DFT results

According to r²SCAN, Si-site Zn near the a-SiO2/a-InGaZnO4 interface (z = 1.1 Å into a-SiO2 (z = 0 at interface 1), bonding neighbors: 4 O) (remark: one site in one model; a metastable level in HSE06; includes a wider rearrangement of the stack; not converged with the cell's size; the same calculation in HSE06 missed its lab check) has an E_t − E_v (-1/-2), a-InGaZnO4 of 0.54 eV.
At the HSE06 level, Zn on Hf's site near the interface of amorphous HfO2 on amorphous InGaZnO4 (2.6 Å into the amorphous HfO2 from interface 2, at a site bonded to 6 O) (remark: one site in one model; a metastable level; includes a wider rearrangement of the stack; involves a charge at which the stack's own anions bond to each other; not converged with the cell's size; this method missed its lab check) shows an E_t − E_v (+1/0), a-InGaZnO4 of 1.81 eV, a separation between the amorphous InGaZnO4 conduction-band edge and the +1/0 trap level, E_C − E_t of 0.81 eV, an E_t − E_v (+1/0), a-HfO2 of 1.35 eV and a separation between the amorphous HfO2 conduction-band edge and the +1/0 trap level, E_C − E_t of 4.20 eV.
At the TASK level, N on O's site near the interface of amorphous Al2O3 on amorphous InGaZnO4 (0.2 Å into the amorphous InGaZnO4 from interface 1) (remark: one site in one model; a metastable level in HSE06; the glass itself may hold the carrier; includes a wider rearrangement of the stack; its depth differs with its charge; the same calculation in HSE06 missed its lab check) shows an E_t − E_v (+4/+3), a-InGaZnO4 of 1.82 eV.